First-principles data

## AlBNP (P-6m2), substitutional titanium impurity at the aluminum site (TiAl), sublattice concentration 1/9
r2SCAN+rVV10 results
remark: doubtful: the moment doesn't fit the electron count, so bands are partly filled on this k-mesh
net μ_spin per cell: 0.556 μ_B
highest spin moment of any atom: 0.051 μ_B